Relaxed structures from a DFT study of interstitial Li at the P core of the 90° Shockley partial in GaP (F-43m)

They can include metastable forms and reference structures, such as a clean host or a free molecule. Learned potentials proposed many of the starting structures, and made any amorphous part.

The defect in the dipole's cell (Ga288LiP288, charge +3), relaxed in r2SCAN:
577
Lattice="18.8726 -18.9398 0.0166 21.1277 18.9398 -0.0294 0 0 15.4207" pbc="T T T"
Ga 17.312 -12.22 0.008
P 10.565 -9.863 0.02
P 17.28 -9.856 0.007
Ga 19.511 -9.071 0.006
P 19.546 -6.708 0.008
P 26.161 -6.718 0.004
Ga 28.378 -5.965 0.023
Ga 8.268 -5.899 0.013
Ga 15.102 -5.902 0.003
Ga 21.774 -5.92 0.005
P 21.894 -3.555 0.004
P 28.441 -3.597 0.018
P 8.182 -3.535 0.006
P 15.218 -3.539 0.001
Ga 3.66 -2.766 0.002
Ga 17.491 -2.758 0.006
Ga 24.124 -2.765 -0.003
P 3.332 -0.405 0.023
P 17.803 -0.406 0.013
Ga 7.588 0.419 0.041
Ga 20.044 0.399 -0.006
P 34.091 2.711 0.003
P 20.326 2.755 0.002
P 13.82 2.888 0.003
Ga 16.015 3.613 0.007
Ga 22.565 3.554 0.006
Ga 36.317 3.564 -0.016
P 22.672 5.916 0.001
P 29.443 5.856 0.046
P 16.075 5.952 0.011
Ga 18.28 6.725 0.003
Ga 24.894 6.716 0.048
Ga 31.691 6.687 0.003
P 11.673 9.059 -0.007
P 18.297 9.075 0.004
P 24.955 9.073 -0.002
Ga 13.882 9.818 0.029
Ga 20.504 9.869 -0.004
Ga 27.192 9.86 0.016
P 20.467 12.229 -0.011
P 27.166 12.228 -0.01
Ga 16.052 12.945 -0.006
Ga 22.679 13.018 -0.015
Ga 18.129 16.148 -0.025
Ga 29.421 3.466 0.096
P 13.855 12.162 0.07
Ga 30.663 -2.899 0.225
Ga 13.393 0.593 0.237
P 31.267 -0.605 0.751
Ga 11.16 0.62 1.287
P 33.335 -0.602 1.638
P 11.766 -3.429 1.804
P 10.567 2.853 1.827
P 16.334 -16.171 1.929
Ga 18.55 -15.369 1.93
P 18.435 -13.013 1.931
P 25.049 -12.984 1.917
Ga 13.922 -12.253 1.937
Ga 20.65 -12.222 1.929
P 13.914 -9.867 1.932
P 20.617 -9.864 1.93
P 27.222 -9.854 1.92
Ga 16.16 -9.07 1.937
Ga 22.83 -9.072 1.931
Ga 29.443 -9.135 1.932
P 29.434 -6.803 1.938
P 16.196 -6.696 1.942
P 22.859 -6.715 1.931
P 9.454 -6.644 1.934
Ga 18.445 -5.917 1.937
Ga 25.074 -5.942 1.929
Ga 11.711 -5.825 1.88
P 18.567 -3.551 1.942
P 25.166 -3.58 1.925
P 4.821 -3.543 1.938
Ga 33.755 -2.925 1.932
Ga 20.816 -2.756 1.929
Ga 27.38 -2.832 1.939
Ga 14.12 -2.707 1.913
P 27.707 -0.471 1.87
P 21.132 -0.4 1.911
Ga 23.398 0.397 1.862
Ga 37.767 0.411 1.882
P 4.08 2.764 1.915
P 17.037 2.76 1.936
P 23.693 2.751 1.916
Ga 32.847 3.431 1.93
Ga 25.97 3.513 1.929
Ga 6.243 3.614 1.882
Ga 19.254 3.555 1.935
Ga 12.731 3.694 1.901
P 32.801 5.834 1.918
P 19.357 5.915 1.931
P 26.058 5.888 1.93
P 12.771 6.012 1.929
Ga 14.988 6.727 1.938
Ga 21.573 6.716 1.932
Ga 8.37 6.753 1.881
P 21.611 9.077 1.925
P 28.338 9.06 1.937
Ga 17.192 9.849 1.933
Ga 23.834 9.87 1.927
P 17.153 12.2 1.931
P 23.81 12.234 1.915
Ga 19.349 13.003 1.918
Ga 26.037 13.03 1.919
P 19.24 15.362 1.902
Ga 21.432 16.167 1.896
P 21.129 18.53 1.886
Ga 9.445 -9.039 1.951
Ga 31.631 -6.057 2.041
Ga 7.053 -2.725 1.966
P 14.594 -0.384 2.001
Ga 4.422 0.412 1.956
Ga 16.809 0.4 1.97
Ga 28.312 6.673 1.971
P 14.989 9.065 1.952
P 6.715 -0.362 2.054
P 30.495 2.649 2.069
P 31.591 -3.718 2.174
Ga 29.86 0.358 2.377
P 11.216 -0.343 3.53
P 36.608 -0.415 3.75
Ga 26.594 0.375 3.747
Ga 34.308 0.384 3.71
P 12.816 -6.637 3.836
Ga 24.115 -2.775 3.848
Ga 10.717 -2.667 3.776
P 3.308 -0.415 3.844
P 24.386 -0.415 3.823
Ga 1.075 0.406 3.83
P 34.059 2.734 3.834
P 13.737 2.778 3.821
P 7.317 2.898 3.834
Ga 22.584 3.553 3.845
Ga 36.309 3.552 3.82
Ga 9.511 3.682 3.764
P 22.693 5.919 3.849
P 9.475 6.009 3.801
Ga 24.929 6.71 3.849
P 24.975 9.083 3.847
P 20.458 12.215 3.845
P 27.216 12.278 3.841
Ga 22.669 13.007 3.839
P 22.556 15.367 3.827
Ga 18.129 16.169 3.821
P 19.657 -16.176 3.857
Ga 21.855 -15.369 3.858
P 15.076 -13.025 3.858
P 21.75 -13.018 3.857
Ga 17.31 -12.228 3.857
Ga 23.949 -12.225 3.854
P 10.564 -9.873 3.87
P 17.282 -9.865 3.859
P 23.912 -9.877 3.857
Ga 19.512 -9.077 3.858
Ga 26.118 -9.108 3.851
Ga 12.799 -9.031 3.853
P 26.119 -6.771 3.857
P 19.548 -6.715 3.859
Ga 28.339 -6.092 3.864
Ga 15.085 -5.879 3.868
Ga 21.773 -5.923 3.857
Ga 8.334 -5.806 3.865
P 28.331 -3.772 3.853
P 21.889 -3.561 3.854
P 34.845 -3.62 3.875
P 15.176 -3.507 3.88
P 8.346 -3.391 3.861
Ga 3.636 -2.776 3.855
Ga 17.47 -2.744 3.869
P 17.813 -0.395 3.92
Ga 13.484 0.414 3.904
Ga 20.073 0.399 3.869
P 27.075 2.706 3.873
P 20.344 2.756 3.855
Ga 15.957 3.552 3.857
P 16.045 5.909 3.864
P 29.431 5.852 3.916
Ga 18.258 6.697 3.857
Ga 31.685 6.672 3.852
Ga 11.681 6.758 3.854
P 11.669 9.087 3.86
P 18.286 9.053 3.857
Ga 13.891 9.808 3.887
Ga 20.493 9.855 3.852
Ga 27.214 9.891 3.855
P 13.872 12.142 3.927
Ga 16.052 12.962 3.865
Ga 7.638 0.597 4.013
Ga 29.402 3.462 3.986
Ga 30.447 -2.927 4.103
P 29.877 -0.617 4.647
Ga 10.073 0.617 5.306
P 27.8 -0.614 5.511
P 33.427 -0.467 5.685
Ga 37.733 0.401 5.692
P 10.528 2.872 5.701
Ga 8.376 6.747 5.742
P 21.125 18.537 5.719
P 16.311 -16.178 5.779
Ga 18.535 -15.378 5.783
P 18.425 -13.019 5.787
P 25.05 -12.98 5.79
Ga 13.956 -12.214 5.785
Ga 20.643 -12.229 5.787
P 20.609 -9.871 5.788
P 27.225 -9.855 5.778
P 13.93 -9.842 5.777
Ga 16.173 -9.061 5.785
Ga 22.823 -9.082 5.783
Ga 29.439 -9.114 5.805
Ga 9.445 -9.042 5.794
P 29.433 -6.779 5.812
P 16.208 -6.696 5.783
P 22.847 -6.727 5.787
P 9.451 -6.647 5.793
Ga 25.062 -5.967 5.785
Ga 18.453 -5.917 5.786
Ga 11.707 -5.829 5.779
P 4.808 -3.561 5.775
P 18.576 -3.555 5.786
P 25.132 -3.614 5.784
P 11.753 -3.431 5.774
Ga 27.342 -2.923 5.762
Ga 20.823 -2.759 5.783
Ga 33.737 -2.834 5.787
Ga 7.033 -2.741 5.771
Ga 14.079 -2.683 5.824
P 6.546 -0.401 5.828
P 21.139 -0.405 5.792
Ga 4.324 0.414 5.775
Ga 16.668 0.406 5.835
Ga 23.373 0.407 5.768
P 4.079 2.771 5.768
P 17.02 2.756 5.788
P 23.676 2.76 5.779
Ga 19.248 3.546 5.777
Ga 25.938 3.54 5.768
Ga 32.929 3.538 5.8
Ga 6.25 3.619 5.789
Ga 12.754 3.602 5.763
P 12.757 5.947 5.771
P 19.354 5.909 5.782
P 26.047 5.907 5.778
P 32.852 5.905 5.774
Ga 14.971 6.704 5.794
Ga 21.572 6.707 5.772
Ga 28.299 6.697 5.809
P 14.982 9.048 5.812
P 21.61 9.069 5.777
P 28.332 9.075 5.787
Ga 17.189 9.832 5.784
Ga 23.833 9.861 5.769
P 17.157 12.182 5.781
P 23.805 12.224 5.765
Ga 19.347 13.006 5.77
Ga 26.031 13.016 5.761
P 19.237 15.369 5.753
Ga 21.43 16.173 5.751
Ga 31.64 -6.045 5.866
P 31.609 -3.704 5.949
P 14.358 -0.326 5.943
P 30.691 2.699 5.924
Ga 31.29 0.402 6.227
P 9.771 -0.397 7.423
Ga 10.413 -2.704 7.622
P 24.539 -0.415 7.632
Ga 26.845 0.37 7.575
Ga 34.542 0.368 7.567
Ga 9.491 3.664 7.646
P 19.653 -16.177 7.71
Ga 21.853 -15.374 7.712
P 15.08 -13.014 7.716
P 21.756 -13.016 7.713
Ga 17.312 -12.22 7.717
Ga 23.95 -12.193 7.71
P 10.566 -9.863 7.725
P 17.28 -9.856 7.717
P 23.927 -9.845 7.712
Ga 12.809 -9.051 7.708
Ga 19.511 -9.071 7.716
Ga 26.14 -9.071 7.706
P 12.841 -6.67 7.689
P 19.546 -6.708 7.718
P 26.161 -6.719 7.714
Ga 28.378 -5.966 7.733
Ga 8.268 -5.899 7.719
Ga 15.102 -5.902 7.713
Ga 21.774 -5.92 7.715
P 21.894 -3.555 7.714
P 28.441 -3.598 7.726
P 34.837 -3.647 7.701
P 8.182 -3.534 7.716
P 15.218 -3.538 7.711
Ga 3.66 -2.766 7.711
Ga 17.491 -2.758 7.715
Ga 24.124 -2.765 7.705
P 3.332 -0.405 7.734
P 17.803 -0.406 7.722
P 36.748 -0.424 7.651
Ga 1.066 0.402 7.699
Ga 20.044 0.4 7.7
P 27.118 2.72 7.663
P 34.09 2.711 7.707
P 7.343 2.784 7.692
P 20.327 2.755 7.71
P 13.82 2.888 7.714
Ga 16.015 3.613 7.716
Ga 22.566 3.554 7.697
Ga 36.317 3.564 7.692
P 22.671 5.916 7.708
P 29.446 5.856 7.725
P 9.466 5.991 7.667
P 16.075 5.952 7.721
Ga 11.681 6.727 7.696
Ga 18.28 6.725 7.71
Ga 24.893 6.717 7.666
Ga 31.694 6.687 7.7
P 11.673 9.059 7.704
P 18.297 9.075 7.714
P 24.955 9.074 7.706
Ga 13.882 9.818 7.74
Ga 20.504 9.869 7.702
Ga 27.192 9.862 7.707
P 20.467 12.229 7.698
P 27.166 12.229 7.698
Ga 16.052 12.945 7.704
Ga 22.679 13.018 7.692
P 22.572 15.38 7.68
Ga 18.128 16.148 7.685
Ga 7.588 0.419 7.751
Ga 29.423 3.466 7.795
P 13.855 12.162 7.78
Ga 30.663 -2.9 7.934
Ga 13.393 0.593 7.947
P 31.269 -0.605 8.456
Ga 11.161 0.62 8.997
P 33.335 -0.602 9.348
P 11.766 -3.427 9.514
P 10.567 2.852 9.537
P 16.334 -16.171 9.638
Ga 18.55 -15.369 9.64
P 18.435 -13.013 9.641
P 25.049 -12.984 9.627
Ga 13.929 -12.251 9.645
Ga 20.65 -12.222 9.639
P 13.915 -9.866 9.641
P 20.617 -9.864 9.64
P 27.222 -9.854 9.631
Ga 16.162 -9.069 9.646
Ga 22.83 -9.073 9.641
Ga 29.443 -9.135 9.643
P 29.434 -6.803 9.649
P 22.858 -6.716 9.641
P 9.455 -6.64 9.643
Ga 18.445 -5.917 9.647
Ga 25.074 -5.943 9.639
Ga 11.714 -5.823 9.589
P 25.165 -3.58 9.634
P 4.821 -3.544 9.648
Ga 33.755 -2.925 9.642
Ga 20.815 -2.757 9.637
Ga 27.38 -2.836 9.647
Ga 14.121 -2.707 9.623
P 27.709 -0.471 9.571
P 21.129 -0.401 9.619
Ga 23.393 0.389 9.562
Ga 37.767 0.411 9.591
P 23.68 2.747 9.62
P 4.079 2.764 9.625
P 17.038 2.76 9.646
Ga 32.859 3.428 9.636
Ga 25.952 3.476 9.588
Ga 6.243 3.614 9.592
Ga 19.255 3.556 9.642
Ga 12.731 3.694 9.612
P 32.805 5.832 9.619
P 19.355 5.915 9.639
P 26.04 5.9 9.606
P 12.771 6.012 9.64
Ga 14.988 6.727 9.648
Ga 21.569 6.719 9.633
Ga 28.342 6.709 9.623
Ga 8.37 6.753 9.591
P 21.609 9.078 9.634
P 28.339 9.079 9.641
Ga 17.192 9.849 9.643
Ga 23.829 9.874 9.629
P 17.153 12.2 9.641
P 23.809 12.236 9.624
Ga 19.349 13.003 9.627
Ga 26.037 13.03 9.627
P 19.24 15.362 9.612
Ga 21.432 16.167 9.606
P 21.129 18.53 9.596
Ga 9.454 -9.032 9.653
P 16.196 -6.696 9.651
P 18.566 -3.551 9.652
Ga 7.053 -2.725 9.676
P 14.595 -0.384 9.711
Ga 4.422 0.412 9.666
Ga 16.81 0.401 9.679
P 14.989 9.065 9.663
Ga 31.631 -6.057 9.751
P 6.714 -0.362 9.764
P 30.507 2.641 9.766
P 31.591 -3.719 9.883
Ga 29.864 0.35 10.085
P 11.217 -0.343 11.24
Ga 34.31 0.382 11.419
P 12.817 -6.634 11.546
Ga 10.718 -2.666 11.486
P 24.369 -0.42 11.533
P 36.609 -0.415 11.46
Ga 26.583 0.319 11.453
Ga 1.075 0.405 11.54
P 34.064 2.732 11.544
P 13.738 2.778 11.531
P 7.317 2.898 11.544
Ga 36.313 3.552 11.53
Ga 9.511 3.681 11.474
P 9.475 6.008 11.512
P 22.556 15.367 11.537
Ga 18.129 16.168 11.531
P 19.657 -16.176 11.567
Ga 21.855 -15.37 11.568
P 15.076 -13.025 11.569
P 21.749 -13.018 11.568
Ga 17.311 -12.228 11.568
Ga 23.949 -12.225 11.564
P 10.566 -9.863 11.58
P 17.282 -9.865 11.569
P 23.912 -9.877 11.567
Ga 19.512 -9.078 11.569
Ga 26.118 -9.108 11.561
Ga 12.806 -9.027 11.563
P 26.118 -6.771 11.568
P 19.547 -6.715 11.57
Ga 28.339 -6.092 11.575
Ga 15.086 -5.878 11.578
Ga 21.772 -5.925 11.567
Ga 8.335 -5.806 11.576
P 28.331 -3.771 11.564
P 21.886 -3.563 11.565
P 34.846 -3.621 11.585
P 15.177 -3.506 11.59
P 8.347 -3.391 11.572
Ga 3.636 -2.776 11.566
Ga 24.111 -2.783 11.559
Ga 17.471 -2.744 11.579
P 3.308 -0.415 11.555
P 17.813 -0.395 11.63
Ga 13.486 0.414 11.614
Ga 20.073 0.398 11.579
P 27.082 2.671 11.589
P 20.343 2.756 11.565
Ga 15.958 3.552 11.567
Ga 22.581 3.55 11.555
Li 27.162 5.086 11.568
P 16.045 5.909 11.574
P 22.676 5.917 11.559
P 29.459 5.862 11.63
Ga 18.258 6.697 11.567
Ga 24.885 6.742 11.559
Ga 31.739 6.692 11.56
Ga 11.681 6.757 11.565
P 11.669 9.087 11.57
P 18.285 9.053 11.567
P 24.972 9.099 11.557
Ga 13.891 9.808 11.598
Ga 20.492 9.856 11.562
Ga 27.216 9.894 11.566
P 13.873 12.142 11.637
P 20.458 12.216 11.555
P 27.216 12.279 11.551
Ga 16.053 12.961 11.575
Ga 22.669 13.007 11.55
Ga 7.637 0.597 11.723
Ga 29.471 3.426 11.708
Ga 30.448 -2.929 11.812
P 29.878 -0.618 12.357
Ga 10.074 0.617 13.016
P 27.803 -0.612 13.229
P 33.431 -0.47 13.396
Ga 37.734 0.401 13.402
P 10.529 2.872 13.411
P 21.125 18.536 13.43
P 16.311 -16.178 13.49
Ga 18.536 -15.378 13.494
P 18.425 -13.019 13.498
P 25.05 -12.98 13.5
Ga 13.962 -12.213 13.498
Ga 20.643 -12.229 13.497
P 20.609 -9.871 13.499
P 27.225 -9.855 13.488
P 13.931 -9.841 13.489
Ga 16.175 -9.061 13.496
Ga 22.823 -9.082 13.494
Ga 29.439 -9.114 13.515
Ga 9.451 -9.038 13.513
P 29.433 -6.779 13.523
P 16.208 -6.696 13.494
P 22.847 -6.727 13.497
P 9.452 -6.645 13.504
Ga 25.062 -5.967 13.496
Ga 18.453 -5.917 13.497
Ga 11.709 -5.828 13.49
P 4.808 -3.562 13.486
P 18.575 -3.556 13.497
P 25.132 -3.613 13.495
P 11.754 -3.43 13.485
Ga 27.343 -2.924 13.475
Ga 20.822 -2.762 13.495
Ga 33.738 -2.836 13.498
Ga 7.034 -2.742 13.482
Ga 14.079 -2.683 13.535
P 6.546 -0.402 13.538
P 21.135 -0.407 13.504
Ga 4.324 0.414 13.486
Ga 16.669 0.406 13.547
Ga 23.368 0.4 13.487
P 4.079 2.771 13.478
P 17.02 2.756 13.498
P 23.66 2.755 13.495
Ga 19.249 3.546 13.49
Ga 25.917 3.504 13.529
Ga 32.944 3.536 13.512
Ga 6.25 3.618 13.499
Ga 12.754 3.602 13.473
P 12.757 5.947 13.481
P 19.352 5.909 13.494
P 26.026 5.918 13.521
P 32.854 5.904 13.494
Ga 8.376 6.747 13.452
Ga 14.971 6.704 13.504
Ga 21.569 6.71 13.491
P 14.983 9.048 13.522
P 21.609 9.07 13.488
P 28.333 9.089 13.504
Ga 17.189 9.832 13.495
Ga 23.829 9.863 13.489
P 17.158 12.182 13.492
P 23.805 12.225 13.477
Ga 19.347 13.006 13.481
Ga 26.031 13.015 13.475
P 19.237 15.369 13.464
Ga 21.431 16.173 13.462
Ga 31.64 -6.045 13.577
Ga 28.324 6.724 13.571
P 31.609 -3.703 13.66
P 14.359 -0.326 13.653
P 30.707 2.694 13.655
Ga 31.295 0.391 13.942
P 9.771 -0.397 15.134
Ga 10.413 -2.704 15.334
P 24.538 -0.415 15.348
Ga 26.842 0.372 15.301
Ga 34.543 0.368 15.279
P 19.653 -16.177 15.421
Ga 21.853 -15.374 15.423
P 15.08 -13.014 15.429
P 21.756 -13.016 15.423
Ga 23.95 -12.193 15.42
P 23.927 -9.845 15.422
Ga 12.809 -9.051 15.421
Ga 26.14 -9.071 15.416
P 12.84 -6.671 15.401
P 34.838 -3.647 15.412
P 36.749 -0.424 15.362
Ga 1.066 0.402 15.41
P 27.115 2.72 15.403
P 7.343 2.784 15.402
Ga 9.491 3.664 15.356
P 9.467 5.991 15.377
Ga 11.681 6.727 15.406
P 22.572 15.38 15.391
